DFT results

| Compound | Symmetry | System | Functional | Result |
|---|---|---|---|---|
| LiRuB | P4/nmm, tetragonal | NSP calculation | r2SCAN meta-GGA | mean atomic volume 12.8 A^3/atom |
| Lu2MgGe2 | P4/mbm, tetragonal | - | r2SCAN meta-GGA | G 65 GPa; tensile modulus 155 GPa |